Q: What does r2SCAN ΔSCF on r2SCAN+rVV10 geometries give for a surface Si atom (bonded to 3 Si, and to N of the adsorbate; 0.3 Å below the adsorbate-free surface's top heavy atom) beside reacted Ta(NtBu)(NEt2)3 (split into C12H29N3Ta (on Si) and C4H10N (on Si)) on bare Si(100) p(2×2) surface with tilted dimers (coverage 0.42 per nm²) (remark: its lab check passed, but had no case like this; other products may be lower)?
A: The Si 2p3/2 core ionization energy (relative to the vacuum level of the surface with no adsorbate, calibrated using one experimental peak) is 105.00 eV, the silicon 2p3/2 core-electron binding energy shift (ΔCEBE) from the same level in the substrate is 0.75 eV, the initial-state contribution to the Si 2p3/2 core-level shift relative to the substrate peak is 0.60 eV and the Si 2p3/2 XPS shift due to final-state effects, measured from the substrate's own peak is 0.15 eV.

Task: estimate the RPBE ΔSCF on r2SCAN+rVV10 geometries result for a surface Si atom (bonded to 4 Ni and Si, and to Al of the adsorbate; 0.2 Å above the adsorbate-free surface's top heavy atom) beside intact adsorbed AlMeCl2 on clean NiSi(010) slab (Miller indices referred to the Pnma cell with b shortest) (coverage 0.89 per nm²) (remark: its lab check passed, but had no case like this; the thin slab distorts; the surface is metastable, as it has a lower form; at best metastable, as a reacted form is lower).
Answer: BE(Si 2p3/2) relative to the Fermi edge with single-line experimental calibration 98.98 eV and silicon 2p3/2 core-electron binding energy shift (ΔCEBE) from the same level in the substrate -0.70 eV

Task: estimate the PBEsol ΔSCF on r2SCAN+rVV10 geometries result for a surface Si atom (bonded to 2 Si and Ge, and to O of the adsorbate; 0.7 Å below the adsorbate-free surface's top heavy atom) beside intact adsorbed iPrOH on bare Si0.5Ge0.5(100) in the p(2×2) buckled-dimer reconstruction (coverage 0.82 per nm²) (remark: one random arrangement of the alloy).
Answer: Si 2p3/2 core ionization energy (relative to the vacuum level of the surface with no adsorbate, calibrated using one experimental peak) 105.07 eV and silicon 2p3/2 core-electron binding energy shift (ΔCEBE) from the same level in the substrate 0.78 eV

Q: What does r2SCAN ΔSCF on r2SCAN+rVV10 geometries give for a Si atom (in SiH3; bonded to 3 H, and to N of the surface) of the adsorbed product of the step SiH3(NiPr2) → SiH3* + NiPr2* on bare AlN(10-10) (coverage 1.08 per nm²) (remark: its lab check passed, but had no case like this; the product may have lower forms)?
A: The Si 2p3/2 core ionization energy (relative to the vacuum level of the surface with no adsorbate, calibrated using one experimental peak) is 106.29 eV.

Task: estimate the HSE06 ΔSCF on r2SCAN+rVV10 geometries result for a surface Si atom (bonded to 3 N; 0.2 Å below the adsorbate-free surface's top heavy atom; Si-N 1.64 to 1.68 Å) beside reacted SiCl4 (split into Cl2Si (on N) and 2 × Cl (on Si)) on clean β-Si3N4(10-10) slab (coverage 0.76 per nm²) (remark: its lab check passed, but had no case like this; other products may be lower).
Answer: Si 2p3/2 core ionization energy (relative to the vacuum level of the surface with no adsorbate, calibrated using one experimental peak) 108.25 eV and silicon 2p3/2 core-electron binding energy shift (ΔCEBE) from the same level in the substrate 0.81 eV

Q: What does PBEsol ΔSCF on r2SCAN+rVV10 geometries give for a Si atom (in C5H14OSbSeSi; bonded to 3 C and Se) of the adsorbed product of the step O-Sb(OEt)2* + Se(SiMe3)2 → O-Sb(OEt)(Se(SiMe3))* + SiMe3(OEt) (earlier: Sb(OEt)3 binds at O-H and loses OEt as EtOH) on (101) surface of α-cristobalite SiO2 with a single-silanol density of 4.9 nm⁻² (coverage 0.61 per nm²) (remark: its lab check passed, but had no case like this; the product may have lower forms; less sure, as electrons probably drifted into a level that the hole pulls down)?
A: The Si 2p3/2 core ionization energy (relative to the vacuum level of the surface with no adsorbate, calibrated using one experimental peak) is 106.05 eV and the silicon 2p3/2 core-electron binding energy shift (ΔCEBE) from the same level in the substrate is -2.35 eV.

Task: estimate the PBEsol ΔSCF on r2SCAN+rVV10 geometries result for a Si atom (bonded to H and 3 C) of intact adsorbed SiHMe3 on fluorinated (-111) surface of monoclinic HfO2 with 18.3 F atoms per nm² (coverage 0.76 per nm²) (remark: its lab check passed, but had no case like this; the surface is metastable, as it has a lower form; a bond of the surface opens).
Answer: Si 2p3/2 core ionization energy (relative to the vacuum level of the surface with no adsorbate, calibrated using one experimental peak) 106.35 eV

Task: estimate the HSE06 ΔSCF on r2SCAN+rVV10 geometries result for a Si atom (in Cl2Si; bonded to 2 Cl, and to 3 O of the surface) of the adsorbed product of the step O-H* + O-SiCl3* → (O)2SiCl2* + HCl (earlier: SiCl4 binds at O-H and loses Cl as HCl) on hydroxylated α-Al2O3(0001) surface with 15.3 bridging OH groups per nm² (coverage 0.73 per nm²) (remark: its lab check passed, but had no case like this; the product may have lower forms).
Answer: Si 2p3/2 core ionization energy (relative to the vacuum level of the surface with no adsorbate, calibrated using one experimental peak) 107.02 eV

Task: estimate the r2SCAN ΔSCF on r2SCAN+rVV10 geometries result for a Si atom (bonded to 2 H and 2 N, and to O of the surface) of intact adsorbed SiH2(NEt2)2 on hydroxylated monoclinic ZrO2 (-111) facet with 4.5 μ-OH groups per nm² (coverage 0.75 per nm²) (remark: its lab check passed, but had no case like this; a bond of the surface opens).
Answer: Si 2p3/2 core ionization energy (relative to the vacuum level of the surface with no adsorbate, calibrated using one experimental peak) 105.72 eV

Q: What does RPBE ΔSCF on r2SCAN+rVV10 geometries give for a surface Si atom (bonded to 3 Si and 4 Ti, and to Al of the adsorbate; 0.5 Å below the adsorbate-free surface's top heavy atom) beside reacted AlMeCl2 (inserted into a surface bond) on clean C54-TiSi2(001) (coverage 0.64 per nm²) (remark: its lab check passed, but had no case like this; the thin slab distorts; the surface is metastable, as it has a lower form; other products may be lower)?
A: The BE(Si 2p3/2) relative to the Fermi edge with single-line experimental calibration is 99.14 eV and the silicon 2p3/2 core-electron binding energy shift (ΔCEBE) from the same level in the substrate is 0.06 eV.